Calculated properties

Within DFT (r2SCAN), Al5Mn3 [Cmmm, #65] is found to have a worst-axis resistivity scaling figure of merit ρ_0 × λ of 24.8 ×10⁻¹⁶ Ω m². AgCa2Pt3Si4 [P-4m2, #115] was studied in DFT (r2SCAN), where its worst-axis resistivity scaling figure of merit ρ_0 × λ equals 41.1 ×10⁻¹⁶ Ω m². Within DFT (r2SCAN), CrMo4Nb [P4/mmm, #123] is found to have a worst-axis resistivity scaling figure of merit ρ_0 × λ of 12.5 ×10⁻¹⁶ Ω m² and a spin polarization of the current of -23 %. Within DFT (r2SCAN), Rh2Y2Zn [Immm, #71] is found to have a worst-axis resistivity scaling figure of merit ρ_0 × λ of 19.9 ×10⁻¹⁶ Ω m².